Calculated properties

When gaseous Li4Rb4(OtBu)8 (from the crystal with space group P21, 2 formula units per primitive cell) is calculated with rev-vdW-DF2, the dipole moment is 0.00 D, the mean Li-O bond length is 1.894 Å, the mean Rb-O bond length is 2.903 Å, the mean bridged Li-Li distance is 2.449 Å, the mean bridged Li-Rb distance is 3.216 Å and the mean bridged Rb-Rb distance is 4.070 Å.
When Mg on the Al site (Mg<sub>Al</sub>) in hexagonal Ti<sub>2</sub>AlN (space group P6<sub>3</sub>/mmc, No. 194) is calculated with r2SCAN meta-GGA, the magnetic moment of Mg is 0 μB, the relaxation volume is 4.9 Å³, the shortest Mg-Ti distance is 2.86 Å and the shortest Mg-Al distance is 2.98 Å.
We ran optB88-vdW//rev-vdW-DF2 on the reaction Al(CH2CHCH2)I2* → AlI2* + CH2CHCH2* on Al-terminated NiAl(100) (remark: the same calculation in rev-vdW-DF2 missed its lab check) and found that its activation barrier from the adsorbed reactant is 0.44 eV and its energy of the transition state relative to the gas-phase reactant is -3.39 eV.
When a surface Ta atom (bonded to 5 O, and to Br of the adsorbate; 1.9 Å below the adsorbate-free surface's top heavy atom) beside reacted HBr (split into Br (on Ta) and H (on O)) on am-Ta<sub>2</sub>O<sub>5</sub> with a surface OH concentration of 4.7 per nm² (surface coverage 0.79 nm⁻²) is calculated with r²SCAN ΔSCF on r²SCAN+rVV10 geometries (remark: its lab check passed, but had no case like this; one small patch, and a learned potential made the glass; the surface is metastable, as it has a lower form; other products may be lower; less sure for a transition metal in a compound), the core-level Ta 4f7/2 binding-energy shift (relative to the substrate's own line) is -0.01 eV, the initial-state part of the Ta 4f7/2 shift (relative to the substrate's own line) is -0.08 eV and the final-state (screening) part of the Ta 4f7/2 shift (relative to the substrate's own line) is 0.07 eV.
When interstitial Cl in amorphous In-Zn oxide (In:Zn = 1:1) (mean over sites) is calculated with r²SCAN + transition-state theory (remark: a learned potential made the glass; not checked against measurements; a lower hop is often missed; one hop doesn't show how mobile it is), the log10 of the lowest-barrier hop's rate per second (charge -1, Cl moves to another place, at 100 °C) is -3.6, the log10 of the lowest-barrier hop's rate per second (charge -1, Cl moves to another place, at 250 °C) is 1.1 and the log10 of the lowest-barrier hop's rate per second (charge -1, Cl moves to another place, at 400 °C) is 3.6.
When the complex formed by Be on the Al site and O on the As site (Be<sub>Al</sub>–O<sub>As</sub>) in aluminium arsenide (defect charge 0, point group C3v) is calculated with HSE06 at r²SCAN's lattice, the mean distance from O to 3 Al neighbours (for the defect's O, 64-site cell, one k-point) is 1.927 Å and the mean distance from Be to 3 As neighbours (for the defect's Be, 64-site cell, one k-point) is 2.213 Å.
We ran PBE0-D3(BJ)/SMD//B3LYP-D4 on the reaction in which H<sub>2</sub>O<sub>2</sub> in water oxidizes the germanium–silicon bond of the SiGe model cluster GeH<sub>2</sub>F-SiH<sub>3</sub> (3 additional explicit water molecules, 1 M etchant, stepwise oxidation) (remark: this method missed its lab check; ωB97M-V's barriers for Ge and SiGe are far above those from measured etch rates) and found that its Gibbs energy barrier at 25 °C (largest rise from the reactants or any minimum reached first) is 100.6 kJ/mol and its log10 of the Eyring rate per bond in s⁻¹ (25 °C, 1 mol/L of etchant) is -4.8.
When Ag on Zn's site next to Al on Zn's site in wurtzite ZnO (space group P63mc) (charge 0, C1 symmetry, local vibrational mode: the 6th highest of 8, in a phonon gap) is calculated with r2SCAN meta-GGA (remark: its lab check passed, but had no case like this), the harmonic wavenumber is 319 cm-1.
We ran r2SCAN meta-GGA on the complex formed by Ti on the Si site and a vacancy on the Si sublattice (Ti<sub>Si</sub>–V<sub>Si</sub>) in 4H-carborundum (space group P6<sub>3</sub>mc, No. 186) (hk configuration on Si sites, total magnetic moment 2 μ_B for q = -2 and 1 μ_B for q = -3) (remark: such energies were too low in their lab check) and found that its vertical photoionization energy (electron release from charge -3) is 0.69 eV, its vertical emission energy if radiative (hole capture at charge -3) is 1.92 eV and its vertical photoionization energy (hole release from charge -2) is 2.56 eV.
When polar orthorhombic (Pca21) ZrO2 with La on 6.25% of the cation sites and compensating vacancies on 1.56% of the O sites (clamped to the polar phase's (001) plane at -3% biaxial strain, in its own lowest orientation, one quasi-random Zr30La2O63 cell) is calculated with HSE06 on r²SCAN+rVV10 geometries (remark: not checked against measurements), the highest filled level relative to the polar Pca21 film's (aligned at the anions) is -0.11 eV and the lowest empty level relative to the polar Pca21 film's (aligned at the anions) is -0.19 eV.
When the aqueous cleavage of the Ge-Ge bond of GeH2-Ge on an edge of a ten-atom cage cut from germanium and capped with H, as on a (100) face (a cluster model of germanium) by water (direct reaction in pure water with 3 more waters included explicitly, no intermediate adduct) is calculated with r²SCAN-D4/SMD//B3LYP-D4 (remark: this method missed its lab check), the Gibbs energy of the reactant complex relative to the separated reactants (25 °C) is 16.9 kJ/mol, the Gibbs energy of the first intermediate relative to the separated reactants (with the bond broken and a new group on the center, 25 °C) is 142.0 kJ/mol, the Gibbs energy of the second intermediate relative to the separated reactants (with the bond broken and a new group on the center, 25 °C) is 137.6 kJ/mol, the Gibbs energy of the third transition state relative to the separated reactants (H transfer, 25 °C) is 134.7 kJ/mol and the Gibbs energy of the product complex relative to the separated reactants (25 °C) is 53.9 kJ/mol.
When layered hexagonal (held flat) AlN with Zn on 8.33% of the cation sites and Zr on 8.33% of the cation sites (clamped to the wurtzite phase's (0001) plane at +3% biaxial strain, one quasi-random Al40Zn4Zr4N48 cell) is calculated with HSE06 on r²SCAN+rVV10 geometries (remark: not checked against measurements), the highest filled level relative to the wurtzite film's (aligned at the anions) is 0.63 eV and the lowest empty level relative to the wurtzite film's (aligned at the anions) is 0.20 eV.
We ran ωB97M-V/C-PCM//B3LYP-D4 on Si–Si bond cleavage in the silicon cluster model Si(SiH<sub>3</sub>)F<sub>2</sub>-SiH<sub>3</sub> by aqueous HO<sub>2</sub>⁻ with the O–O bond left intact (3 extra explicit H2O, [etchant] = 1 M, associative pathway) (remark: this method missed its lab check; the change with temperature is unreliable; another of the molecules may react from a side branch more easily) and found that its log10 of the Eyring rate per bond in s⁻¹ (80 °C, 1 mol/L of etchant) is 3.3.
When an O atom (in C4H10GaO3; bonded to H and O; donating an H bond to O) of the adsorbed product of the step O-GaEt2* + O3 → O-GaEt(CH2CH2-OOOH)* (earlier: GaEt3 binds at O-H and loses Et as C2H6) on hydroxylated β-Ga<sub>2</sub>O<sub>3</sub>(010) (5.8 terminal OH/nm², 5.8 bridging OH/nm²) (surface coverage 0.73 nm⁻²) is calculated with HSE06 ΔSCF on r²SCAN+rVV10 geometries (remark: not checked against measurements; the product may have lower forms; less sure, as electrons probably drifted into a level that the hole pulls down), the core-level O 1s binding-energy shift (relative to O bonded to O in gaseous O3) is -3.20 eV.
When an adatom of vanadium on free-standing monolayer 2H-WS2 is calculated with HSE06 hybrid DFT (remark: such values missed their lab check), the transition level above valence band (+2/+1) is -0.17 eV, the transition level below conduction band (+2/+1) is 2.54 eV, the transition level relative to the vacuum level (+2/+1) is -6.29 eV, the transition level above valence band (+1/0) is 1.56 eV, the transition level below conduction band (+1/0) is 0.80 eV and the transition level relative to the vacuum level (+1/0) is -4.55 eV.
We ran RPBE//rev-vdW-DF2 on the reaction Ta(CH3O)3(NH2)* + H* → Ta(CH3O)2(NH2)* + CH3OH* on N-terminated ε-TaN(10-11) (remark: this method puts whole depositions too far uphill) and found that its reaction energy (each species adsorbed separately) is 1.30 eV.
When the complex formed by C on the N site and P on the Si site (C<sub>N</sub>–P<sub>Si</sub>) in orthorhombic disilicon dinitride oxide (space group Cmc2<sub>1</sub>, No. 36) (charge +1, spin 1/2, about C1 symmetry, nucleus: N with 3 Si at 1.71 to 1.74 Å, 2.84 Å from the atom with the most spin) is calculated with HSE06 hybrid DFT, the principal ¹⁴N hyperfine value (smallest in size) is 3.85 MHz, the principal ¹⁴N hyperfine value (middle in size) is 3.91 MHz, the principal ¹⁴N hyperfine value (largest in size) is 8.93 MHz and the core-polarization part of the isotropic ¹⁴N hyperfine coupling is -1.48 MHz.
When CH2CCH2 adsorbed on Al/Cu-terminated η2-CuAl(001) (axes b < c < a) is calculated with optB88-vdW//rev-vdW-DF2 (remark: the same calculation in rev-vdW-DF2 missed its lab check), the adsorption energy (negative if bound) is -2.48 eV and the formation energy (against CH4(g) and H2(g)) is 2.16 eV.
We ran HSE06 + one-dimensional multiphonon theory on Mn on B's site in BN (space group F-43m) (net spin 4 μB at charge 0 and 5 μB at charge -1) (remark: other routes probably dominate; such values missed their lab check badly, and real capture can be far faster) and found that its direct multiphonon capture cross-section at 300 K (electron capture at charge 0) is 1.1e-23 cm², its direct multiphonon capture cross-section at 150 K (electron capture at charge 0) is 1.1e-23 cm², its direct multiphonon capture cross-section at 450 K (electron capture at charge 0) is 1.9e-23 cm², its direct multiphonon capture coefficient at 300 K (electron capture at charge 0) is 1.9e-16 cm³/s and its activation energy of the capture cross-section near 300 K (electron capture at charge 0) is 0.02 eV.
When the etch step (*O)3Si(SH) + HF(g) + H2O(g) → (*O)3SiF + H2O(g) + H2S(g) (HF replacing SH, with H2O as the proton's relay) on α-cristobalite SiO<sub>2</sub>(101) at a single-silanol coverage of 4.9 groups/nm² (1.63 nm² supercell) is calculated with transition-state theory on HSE06-D3(BJ)//r²SCAN+rVV10 (remark: r2SCAN+rVV10 missed its lab check on barriers), the log10 of the rate constant of crossing the barrier in s⁻¹ (from the adsorbed state, 25 °C) is -11.1, the log10 of the rate constant of crossing the barrier in s⁻¹ (from the adsorbed state, 250 °C) is -1.3 and the log10 of the rate constant of crossing the barrier in s⁻¹ (from the adsorbed state, 600 °C) is 3.9.
We ran r2SCAN meta-GGA on the recoil ejection of O from the surface of O/W(110) (2×1), θ = 0.5 ML, threefold-hollow adsorption (recoil of the topmost O atom (3 O-W bonds to the surface) at 50° to the outward normal, random open azimuth, 1.13 nm² supercell at 0 K) and found that its mean length of its O-W bonds to the surface (before the kick) is 2.05 Å, its Bader charge of the kicked O (before the kick) is -1.04 e and its mean Bader charge of the W bonded to it (before the kick) is 0.51 e.
When the reaction Cu(CF3C(O)CC(CF3)O)(vtms)* → Cu(vtms)* + CF3C(O)CC(CF3)O* on Al/Cu-terminated θ-CuAl2(101) (vtms: vinyltrimethylsilane, SiC5H12) is calculated with harmonic transition-state theory on RPBE//rev-vdW-DF2 (remark: a bond is so stretched that an adsorbate may be little more than its pieces; the saddle has no imaginary mode on a rigid slab), the log10 of the forward rate constant in s⁻¹ (200 °C) is 11.5, the log10 of the forward rate constant in s⁻¹ (300 °C) is 11.6 and the log10 of the forward rate constant in s⁻¹ (400 °C) is 11.7.
We ran RPBE on r²SCAN geometries on vacancy-mediated migration of Fe in hexagonal molybdenum monocarbide (space group P-6m2, No. 187) (substitutional on the C site, paired with a C vacancy, chemical potentials limited by the elemental phases or spontaneous vacancy formation, competing compounds neglected) (remark: the same calculation in r2SCAN missed its lab check; a lower path may be missing; diffusion in real samples may be far faster) and found that its activation energy of diffusion with equilibrium vacancies (Mo-rich) is 3.61 eV and its activation energy of diffusion with equilibrium vacancies (C-rich) is 3.98 eV.
When OH on CO/Mo(110) at a precoverage of 7.1 CO/nm² (1.12 nm² surface supercell) is calculated with rev-vdW-DF2, the shortest bond from adsorbate O to surface Mo is 2.12 Å and the O-H bond length within the adsorbate is 0.98 Å.
We ran r²SCAN+rVV10 on the reaction As-Se + NH3 → As-NH2 + H-Se of one molecule with one As-Se bond in glassy As<sub>2</sub>Se<sub>3</sub> (at the saddle point for breaking a typical 2.41 Å bond between the As under attack (3 Se neighbors) and the leaving Se (2 As neighbors, bond angle 94°)) (remark: a learned potential made the glass; a higher saddle may lie on the way) and found that its imaginary wavenumber with the rest of the glass held still is 115 cm-1, its distance from the attacked As to the leaving Se is 3.52 Å, its distance from the attacked As to the molecule's N is 1.87 Å, its distance from the molecule's N to the transferred H is 2.01 Å and its distance from the leaving Se to the transferred H is 1.50 Å.
We ran r²SCAN on HSE06 geometries on Te on O's site in bixbyite In2O3 (space group Ia-3) (charge +1, spin 1/2, about C1 symmetry, nucleus: O with 4 In at 2.17 to 2.26 Å, 3.51 Å from the atom with the most spin) (remark: this charge is never the stable one) and found that its quadrupole coupling eQVzz/h of ¹⁷O is 2.18 MHz and its net spin on the atom (in its Voronoi cell) is 0.041 electrons.
We ran r2SCAN meta-GGA on a Ga atom (bonded to 4 O; 3.93 Å from the defect) at interstitial H (charge -1; as H on metal; nearest metals Ga at 1.8 Å, In at 2.0 Å, In at 2.1 Å, Ga at 3.0 Å and Ga at 3.6 Å) in amorphous In-Ga-O with In:Ga = 1:2 (remark: not checked against measurements; a learned potential made the glass; usually not the lowest form at this charge; without the cell's charged background, about 0.2 eV higher per unit of positive charge; with the core hole its sign may differ) and found that its initial-state Ga 1s binding-energy shift (relative to its element's mean in the defect-free film) is 0.19 eV and its initial-state Ga 1s binding-energy shift (relative to the same atom without the defect) is -0.01 eV.
We ran ωB97M-V//r²SCAN+rVV10 on the reaction Hf* + 4 F* + 2 H2(g) → Hf vacancy + HfH2F2(g) + 2 HF(g) at a top Hf atom (originally bonded to 6 F) on amorphous HfOF2 (1.39 nm² cell) (remark: r2SCAN+rVV10 missed its lab check on which materials etch; one site of one small amorphous model) and found that its overall reaction energy per atom removed is 7.25 eV.
We ran HISS on the complex formed by Y on the Al site and a vacancy on the O sublattice (Y<sub>Al</sub>–V<sub>O</sub>) in α-aluminum(III) oxide (space group R-3c, No. 167) (spin state with total moment 0 μB for defect charge +2 and 1 μB for defect charge +1, metastable form of the defect at charge +2) (remark: such barriers missed their lab check, and real ones can be far lower) and found that its classical capture barrier from the configuration-coordinate curves (hole capture at charge +1) is 1.10 eV and its Marcus capture barrier (hole capture at charge +1) is 1.04 eV.
We ran rev-vdW-DF2 on the reaction Ru(dmpd)2* → Ru(dmpd)* + dmpd* on Ru(0001) precovered with 5.0 O per nm² (1.59 nm² cell, dmpd: 2,4-dimethylpentadienyl) (remark: DFT didn't follow the whole path) and found that its Ru-C distance in the transition state (breaking bond) is 2.23 Å, its magnitude of the transition state's imaginary frequency (rigid slab) is 150 cm-1, its net Bader charge on the adsorbate in the transition state is -0.05 e and its zero-point correction to the forward barrier is -0.10 eV.
We ran PBE0-D3(BJ) on the gas-phase reaction GeH3Ph → GeH2 + C6H6 (remark: not checked against measurements) and found that its activation entropy at 298 K and 1 bar (one step) is 0 J/(mol K).
We ran r²SCAN+rVV10 on the reaction WF5* → WF4* + F* (further dissociation; following WF6 → WF5* + F*; the grafted W is bonded to three Rh of the surface) on uncovered Rh(111) surface (surface cell area 0.99 nm²) (remark: not checked against measurements; r2SCAN+rVV10's magnetism here may be an artefact) and found that its activation barrier is 0.41 eV and its reverse barrier is 0.33 eV.